Calculated properties

r²SCAN run on CaMn3V4O12 [Im-3] finished: V/N = 10 Å³/atom
r²SCAN+rVV10 run on orthorhombic Y3AlO6 [Cmc21] finished: theoretical density = 5.00 g cm⁻³, formation energy with respect to competing phases = 21 meV per atom, cohesive energy per atom = 7.18 eV per atom
r²SCAN+rVV10 run on tetragonal Ag2CdSiS4 [I-42m] finished: bulk modulus = 68 GPa
r²SCAN+rVV10 run on hexagonal Y2GaSe [P63/mmc] (remark: with most of the surface rearranged) finished: ECS flatness = 1, surface energy weighted by Wulff facet area fractions = 0.838 J/m2, E_f of a 5 nm nanoparticle = -1.123 eV per atom